DFT results

According to LDA, orthorhombic InTaO4 (space group Cmc21, orthorhombic) (remark: doubtful: it includes the strain energy of another functional's geometry) has an E_form of -2.58 eV atom⁻¹.

At the PBEsol level, Pt substituting for Co (site 3 of 3) in Co3NiB2 (space group Cmmm) (16.7% Pt) shows a unit-cell parameter a of 4.240 angstrom, a lattice constant b of 7.035 angstrom, a c-axis lattice parameter of 7.159 angstrom, a mean dopant–neighbour distance over the 15 closest atoms of 2.523 angstrom and a change in cell volume per atom of 5.872 %.

At the LDA level, rhombohedral InGaO3 (space group R3c, rhombohedral) (remark: doubtful: it includes the strain energy of another functional's geometry) shows a ΔH_mix relative to In2O3 (R-3c) and Ga2O3 (R-3c) of 19.96 meV atom⁻¹.

At the PBE level, the (110) surface of ZnCdO2 (space group P4/mmm) (4.6 Å film) (remark: doubtful) shows a density of states within about 0.2 eV of the Fermi energy of 0.052 states/eV per atom.

At the LDA level, AlGaSb2 (space group C222) (remark: doubtful: it includes the strain energy of another functional's geometry) shows an E_form of 0.02 eV atom⁻¹.

At the PET-OMat-S (machine-learned potential) level, the (100) surface of Ba4In2S5Te2 (space group P4/mbm) (4.2 Å film) shows a surface energy of 0.38 J m-2.

According to r2SCAN, S substituting for N (site 2 of 2) in B3N2P (space group P3m1) (1 in 8) has a unit-cell parameter a of 2.843 angstrom, a c-axis lattice parameter of 7.030 angstrom, a mean dopant–neighbour distance over the 4 closest atoms of 1.916 angstrom and a change in cell volume per atom of 5.939 %.

According to LDA, a neutral Ga vacancy (site 1 of 8) in Ga8Se5S3 (space group P3m1) (48-atom cell) has a calculated largest eigenvalue gap in the neighborhood of the Fermi level of 0.747 eV and a calculated energy gap between occupied and unoccupied states of 0.000 eV.

At the r²SCAN+rVV10 level, orthorhombic K2SbNbO6 (space group Pmm2, orthorhombic) shows a calculated largest eigenvalue gap in the neighborhood of the Fermi level of 1.359 eV and a calculated energy gap between occupied and unoccupied states of 1.359 eV.

At the PBE level, the (100) surface of tetragonal CaMnFeP2 (space group I-4m2, tetragonal) (thickness t = 7.6 Å) (remark: doubtful: it includes the strain energy of another functional's geometry) shows a surface energy of 2.03 J m-2.

According to AM05, the (001) surface of B20 MnSi (thickness t = 8.9 Å) (remark: doubtful: it includes the strain energy of another functional's geometry) has a surface energy of 2.64 J m-2.

At the r2SCAN level, N substituting for C in Nb2CSn MAX phase (space group P63/mmc) (12.5% N) shows a density of states within about 0.4 eV of the Fermi energy of 0.466 states/eV per atom.

At the PBE level, the neutral Si(Ti) defect in orthorhombic ordered Hf0.5Ti0.5Si2 (space group Amm2, orthorhombic) (supercell size: 30 atoms) shows a density of states within about 0.4 eV of the Fermi energy of 0.268 states/eV per atom.

According to PET-MAD-S 1.6 (machine-learned potential), the (100) surface of AuCd-type MoPt (thickness t = 9.0 Å) has a surface energy of 2.51 J m-2.

At the PBE level, the (100) surface of tetragonal ErRuNiSi2 (space group I-4m2, tetragonal) (thickness t = 4.0 Å) shows a density of states within about 0.2 eV of the Fermi energy of 1.503 states/eV per atom, a spin polarisation of the electronic states near the Fermi level of -59.27 % and a largest atomic spin magnetic moment of 2.501 μ_B.

At the r2SCAN level, a sheet of HfSn2Te3Se3 shows a density of states within about 0.4 eV of the Fermi energy of 0.235 states/eV per atom.